| Compound | System | Theory | Remark | Result |
|---|---|---|---|---|
| an O vacancy in amorphous Sn-Zn oxide (Sn:Zn = 1:2) | mean over 7 sites with 1 Sn + 3 Zn around the O site, Fermi level at the conduction band minimum, against ½O2 | HSE06 hybrid DFT | a learned potential made the glass; not checked against measurements; some of its traps are shallow in r2SCAN, and may ionise in a larger cell | formation energy of the defect in the 0 charge state 3.25 eV |
| bare NiAl(110) surface | ordered monolayer of the carboxylic acid C12H22O2 (R-COOH → RCOO* + ½ H2, R = undec-10-enyl), surface density 4.33 molecules per nm², 1 in each cell | rev-vdW-DF2 | this kind of calculation missed its lab check | d_SAM (top uncoated-surface atom to top adsorbate atom, excl. H) 13.6 angstrom |